Calculated properties

Q: What does r2SCAN ΔSCF on r2SCAN+rVV10 geometries give for an O atom (in C5O5W; bonded to C; 4.8 Å above the adsorbate-free surface's top heavy atom) of the adsorbed product of the step W(CO)6 → W(CO)5* + CO on α-cristobalite SiO2 (101) with silanol number αOH = 4.9 nm⁻² (single silanols) (coverage 0.61 per nm²) (remark: its lab check passed, but had no case like this; the product may have lower forms)?
A: The O 1s core ionization energy (relative to the vacuum level of the surface with no adsorbate, calibrated using one experimental peak) is 537.92 eV, the O 1s BE shift from the substrate signal is -0.05 eV, the initial-state component of the O 1s binding energy shift with respect to the substrate line is 0.70 eV and the final-state (screening) contribution to the O 1s binding energy shift from the substrate line is -0.75 eV.